Simulation summary

| formula | system | method | remark | work function [eV] | change in work function from the unmodified surface [eV] |
|---|---|---|---|---|---|
| Cl-adsorbed Rh(111) (θ = 1.3 Cl/nm², initially adsorbate-free surface) | surface unit cell of 0.75 nm² | RPBE//r²SCAN+rVV10 | its electronic state is in doubt; r2SCAN+rVV10 missed its lab check on level shifts; r2SCAN+rVV10's magnetism here may be an artefact | 4.94 | -0.05 |